Calculated properties

r2SCAN predicts that La2PdNiCu (P2_1/m) has a bulk modulus of 56 GPa. HSE06+D3(BJ) gives Cl substituting for Se in TaMo3S6Se2 (P-6m2) (1 in 8) a density of states within about 0.4 eV of the Fermi level of 0.110 states/eV per atom. PBEsol gives the (10-11) surface of ilmenite-type ZnSnO3 (R-3) (8.7 Å film) an electron affinity of 5.51 eV. r2SCAN+rVV10 predicts that Co substituting for Ni in ZrNiCuZn (F-43m) (1 in 8) has a substitution energy of 0.37 eV. r2SCAN gives neutral N_i in NbWMn4 (F-43m) (24-atom supercell) a largest shift of a host atom of 0.359 Å. HSE06 gives a (001) film of RhSb (about 10 Å thick, with Bi for the outermost Sb) a density of states within about 0.2 eV of the Fermi level of 0.274 states/eV per atom. MACE-MPA-0 (machine-learned potential) gives a neutral Mg vacancy in MgAgP (F-43m) (24-atom cell, from the pure elements) a defect formation energy of 1.54 eV. MS-B86bl predicts that the (001) surface of CuSbS2 (C2/c) (8.0 Å film) has an electron affinity of 4.10 eV. As measured, CuSbS2 (phase not stated) has an electron affinity of 3.43 eV (measured ionisation energy minus 300 K indirect gap, XPS and optical absorption). r2SCAN+SOC gives Re_Cu (site 2 of 2) in kesterite Cu2ZnSnS4 (1 out of 8) a substitution energy of 3.34 eV. HISS predicts that the (100) surface of In2S3 (P21/m) (12.4 Å film) (remark: doubtful: it includes the strain energy of another functional's geometry) has a surface energy of 0.33 J/m2. r2SCAN predicts that the (10-10) surface of D019 Fe3Ga (P63/mmc) (13.2 Å film) (remark: doubtful: it includes the strain energy of another functional's geometry) has a surface energy of 1.79 J/m2. HSE06 gives neutral Hg_I in Cu2HgI4 (P-42m) (supercell size: 28 atoms, reference: pure elements) (remark: doubtful: it includes the strain energy of another functional's geometry) a defect formation energy of 1.87 eV. HISS gives a sheet of InGa3TeSe3 (Cm) (1 layer) (remark: doubtful) an electron affinity of 3.86 eV. PET-OMat-S (machine-learned potential) gives Y2FeIrGa4 (Amm2) (remark: not the ground state) an energy of formation of -0.57 eV/atom. LDA predicts that Ti substituting for Si in fluorite-type CoSi2 (Fm-3m) (1 in 16) (remark: doubtful: it includes the strain energy of another functional's geometry) has a substitution energy of -0.03 eV. PET-OMat-S (machine-learned potential) gives the GeSiO4 (010) surface (Cmmm) (15.3-Å-thick slab) a surface energy of 0.93 J/m2. r2SCAN predicts that the Au3Sn2Sb (110) surface (C2/c) (13.1-Å-thick slab) has a work function of 4.45 eV. r2SCAN+D3(BJ) predicts that P substituting for As in monazite-type LaAsO4 (P21/c) (1 in 4) (remark: doubtful: it includes the strain energy of another functional's geometry) has a substitution energy of -4.06 eV. SevenNet-0+D3(BJ) (machine-learned potential) predicts that LaPbO2Cl (P21/m) has an energy of formation of -2.45 eV/atom. HSE06 predicts that the (100) surface of SrCuO2 (Cmcm) (7.2 Å film) (remark: doubtful: it includes the strain energy of another functional's geometry) has a surface energy of 0.89 J/m2. r2SCAN gives neutral Zr_Sb (next to 6 Sb, 3 Ti and 4 Zr) in ZrTiSb2 (P2_1) (32-atom supercell) a density of states within about 0.4 eV of the Fermi level of 0.621 states/eV per atom. HSE06 predicts that S substituting for F in CsSrF3 (Pm-3m) (1 in 21) has a mean distance from the doped site to its 2 nearest neighbours of 2.901 Å and a change in volume per atom of 3.353 %. MS-B86bl gives a (110)-oriented film of LaNi3Zn2 (with a thickness of about 12 Å, orientation given in the ordered crystal's own axes) a density of states within about 0.2 eV of the Fermi level of 0.664 states/eV per atom. r2SCAN predicts that a (110)-oriented film of Fe4Ir (approximately 9 Å thick, {310} in cubic notation) has a net moment of 2.56 μB/atom.